DFT results

We ran r²SCAN+rVV10, against HSE06's band edges on P on the S site in In1 Li1 S1 Se1 in #33 and found that its donor level below the CBM is 2.01 eV, its dopant acceptor ionisation energy from the valence-band edge is 1.42 eV and its depth of the defect's deepest level from the nearer band edge is 1.42 eV.
When Ni on the Cu site in As4 Ca2 Cu6 Li4 S13 in #121 is calculated with r²SCAN, against HSE06's band edges, the donor level below the CBM is 1.73 eV, the acceptor ionisation energy (E$_{A}$ − E$_{V}$) is 1.70 eV, the depth of the defect's deepest level from the nearer band edge is 0.63 eV, the peak position of the acceptor luminescence band is 1.27 eV and the defect capture barrier E$_{b}$ (classical) is 0.94 eV.
We ran r²SCAN+rVV10, against HSE06's band edges on an interstitial H atom in Ag1 Bi1 Cs2 Se3 in #198 and found that its donor level below the CBM is 0.62 eV, its acceptor ionisation energy (E$_{A}$ − E$_{V}$) is 1.50 eV and its depth of the defect's deepest level from the nearer band edge is 0.62 eV.
When an interstitial Cu atom in hafnium silicate in #141 is calculated with r²SCAN, against HSE06's band edges, the donor level below the CBM is 1.63 eV, the acceptor ionisation energy (E$_{A}$ − E$_{V}$) is 5.62 eV and the depth of the defect's deepest level from the nearer band edge is 2.07 eV.
We ran r²SCAN, against HSE06's band edges on an interstitial Cu atom in chalcopyrite BeCN$_{2}$ and found that its donor level below the CBM is 1.16 eV, its acceptor ionisation energy (E$_{A}$ − E$_{V}$) is 4.02 eV and its depth of the defect's deepest level from the nearer band edge is 1.48 eV.
We ran r²SCAN+rVV10, against HSE06's band edges on interstitial H in TlNdS2 in R-3m (remark: 4f levels left out) and found that its donor level below the CBM is 1.33 eV, its acceptor ionisation energy (E$_{A}$ − E$_{V}$) is 0.83 eV and its depth of the defect's deepest level from the nearer band edge is 0.83 eV.
When an interstitial H atom in Al6 Ga1 Sb7 in #173 is calculated with r²SCAN+rVV10, against HSE06's band edges, the donor level below the CBM is 1.10 eV, the acceptor ionisation energy (E$_{A}$ − E$_{V}$) is 0.39 eV, the depth of the defect's deepest level from the nearer band edge is 0.39 eV and the formation energy of interstitial H⁺ with the Fermi level at the valence band maximum is 1.57 eV.
We ran r²SCAN, against HSE06's band edges on Ni on Cu's site in Cu3AsS4 in I-42m and found that its donor level below the CBM is 0.22 eV, its depth of the defect's deepest level from the nearer band edge is 0.22 eV, its defect capture barrier E$_{b}$ (classical) is 0.54 eV and its peak position of the acceptor luminescence band is 0.42 eV.
We ran r²SCAN, against HSE06's band edges on interstitial H in ScAlO3 perovskite in Pnma and found that its donor level below the CBM is 1.84 eV, its acceptor ionisation energy (E$_{A}$ − E$_{V}$) is 4.73 eV, its depth of the defect's deepest level from the nearer band edge is 1.84 eV and its ΔE$_{form}$(H_i, q = +1, E$_{F}$ = E$_{VBM}$) for a H$_{2}$ gas reservoir is -1.36 eV.
We ran r²SCAN, against HSE06's band edges on I vacancy in RbK2Tl2In2I7 in I4/mmm and found that its donor level below the CBM is 0.70 eV and its depth of the defect's deepest level from the nearer band edge is 0.70 eV.
When Ca on the La site in weberite-type La$_{3}$NbO$_{7}$ in #62 is calculated with r²SCAN, against HSE06's band edges, the donor level below the CBM is 3.57 eV, the depth of the defect's deepest level from the nearer band edge is 0.91 eV and the acceptor ionisation energy (E$_{A}$ − E$_{V}$) is 0.91 eV.
We ran r²SCAN, against HSE06's band edges on an interstitial H atom in hafnium titanate in #2 and found that its donor level below the CBM is 0.87 eV, its depth of the defect's deepest level from the nearer band edge is 0.87 eV, its acceptor ionisation energy (E$_{A}$ − E$_{V}$) is 4.30 eV and its ΔE$_{form}$(H_i, q = +1, E$_{F}$ = E$_{VBM}$) for a H$_{2}$ gas reservoir is -2.24 eV.
When P on the S site in In1 Li1 S5 Zn3 in #1 is calculated with r²SCAN+rVV10, against HSE06's band edges, the donor level below the CBM is 2.45 eV, the dopant acceptor ionisation energy from the valence-band edge is 0.94 eV and the depth of the defect's deepest level from the nearer band edge is 0.94 eV.
When interstitial H in HgBe4Te5 in I-4m2 is calculated with r²SCAN, against HSE06's band edges, the donor level below the CBM is 1.25 eV, the depth of the defect's deepest level from the nearer band edge is 0.66 eV, the acceptor ionisation energy (E$_{A}$ − E$_{V}$) is 0.66 eV and the formation energy of interstitial H⁺ with the Fermi level at the valence band maximum is 1.29 eV.
We ran r²SCAN+rVV10, against HSE06's band edges on Sb on Te's site in Li2InGaTe2Se2 in C2 and found that its donor level below the CBM is 1.91 eV, its acceptor ionisation energy (E$_{A}$ − E$_{V}$) is 1.21 eV, its depth of the defect's deepest level from the nearer band edge is 1.21 eV, its peak position of the acceptor luminescence band is 1.04 eV and its defect capture barrier E$_{b}$ (classical) is 0.83 eV.
When an interstitial Cu atom in barium disilicate in #62 is calculated with r²SCAN, against HSE06's band edges, the donor level below the CBM is 1.44 eV, the depth of the defect's deepest level from the nearer band edge is 1.44 eV and the acceptor ionisation energy (E$_{A}$ − E$_{V}$) is 5.16 eV.